DFT results

| formula | symmetry | system | functional | remark | result |
|---|---|---|---|---|---|
| CsInO2 | #92 | - | r2SCAN+rVV10 | - | magnetic moment per atom 0.00 Bohr magnetons per atom |
| Cs5ScWO4(BO3)2(001) | #4 | - | DFT (r2SCAN) | - | surface energy σ 0.10 J/m² |
| BaMg4Cd2 | P42/mnm | - | DFT (r2SCAN) | - | theoretical bandgap energy 0.00 eV |
| Cu4Hf3O8 | #166 | - | r2SCAN+U | - | volume 14.0 Å^3/atom |
| Hf3Ti2B8Sb | #187 | - | DFT (r2SCAN) | - | magnetic moment per atom 0.00 Bohr magnetons per atom |
| AlMo(BO3)2 | #148 | - | HSE06, on the structure from r2SCAN+U | - | ε∞ 3.54 |
| Sn3GeO4 | R3 | (2-1-13) surface | r2SCAN+rVV10 | may be polar | surface energy σ 0.82 J/m² |
| CaAu2Si2 | #139 | - | DFT (r2SCAN) | - | heat of formation -0.51 eV/atom |
| AsP7 | #146 | - | hybrid DFT (HSE06) | - | volume 20.8 Å^3/atom |
| CaZr2Ge2B2O12 | R-3 | temperature: 300 | Boltzmann equation in PET-MAD, on a structure that the potential relaxed and DFT didn't | - | isotropic average of the lattice thermal conductivity κl at 300 K from MLP-based BTE calculations 7.89 W/mK; lattice thermal conductivity (LTC) along the highest-LTC direction, MLFF-based BTE, 300 K 9.62 W/mK; phonon thermal conductivity κph in the direction where it is lowest, from the Boltzmann equation with an ML potential at 300 K 4.44 W/mK; lattice thermal conductivity anisotropy ratio κ_max/κ_min at 300 K (BTE, machine-learned potential) 2.16; average isotopically pure lattice thermal conductivity at 300 K (BTE, machine-learning potential) 8.03 W/mK; avg. phonon linewidth/frequency (300 K, BTE, ML potential) 1.35 % |
| TiMnCoGe | #216 | - | DFT (r2SCAN) | - | theoretical minimum direct band gap 0.46 eV |
| LaCo3O6 | #12 | - | hybrid DFT (HSE06) | - | theoretical bandgap energy 4.12 eV |
| KNbS2 | #194 | - | r2SCAN+rVV10 | - | shear modulus 51 GPa; E-modulus 126 GPa |
| ThSiO4 | P21/c | temperature: 600 | DFT (r2SCAN) | - | largest principal value of the r2SCAN BTE lattice thermal conductivity tensor at 600 K 2.58 W/mK; average LTC at 600 K excluding isotope scattering, from r2SCAN Boltzmann transport calculations 2.20 W/mK; Γ_4ph/Γ_total of heat-carrying phonons at 600 K (r2SCAN, BTE) 10.0 %; phonon MFP at 50% of cumulative κL at 600 K from the Boltzmann transport equation with r2SCAN 9.8 nm; κph,a (600 K, r2SCAN BTE) 1.96 W/mK; lattice thermal conductivity along the b axis at 600 K (BTE, r2SCAN) 2.06 W/mK |
| BaLaScZrO6 | P21/m | - | DFT (LDA) | - | shear modulus 84 GPa; E-modulus 218 GPa |
| RaAu2SiS4 | #23 | - | DFT (r2SCAN) | - | volume 25.6 Å^3/atom |
| Bi3As5O12 | P1 | - | r2SCAN+D4 | - | theoretical bandgap energy 3.34 eV |
| Ti3C2Se | #194 | - | DFT (r2SCAN) | - | density 5.56 g/cm3; E_hull (compound itself excluded from the hull) 7 meV per atom; cohesive energy (E_coh) 6.43 eV/atom; Fermi-level density of states 0.21 per eV per atom |
| Mg2ZnF6 | #58 | - | DFT (r2SCAN) | - | magnetic moment per atom 0.00 Bohr magnetons per atom |
| HfW6O14 | #143 | - | r2SCAN+U | - | density 10.76 g/cm3 |
| LiIr2SnGe2 | #194 | - | Meep, on r2SCAN | - | contrast for dense lines and spaces on the mask 94.7 %; mask ΔBF between two pitches 6.1 nm |
| VC (vanadium carbide) | #194 | - | r2SCAN+rVV10, from the optical spectrum | - | intraband plasma energy ħω_p 3.44 eV |
| Sn5O8 | #84 | - | DFT (r2SCAN) | - | magnetic moment per atom 0.00 Bohr magnetons per atom |
| Li2LuYFe2H12 | P-4m2 | - | DFT (r2SCAN) | - | density 4.71 g/cm3; E_hull (compound itself excluded from the hull) 1 meV per atom; cohesive energy (E_coh) 3.25 eV/atom |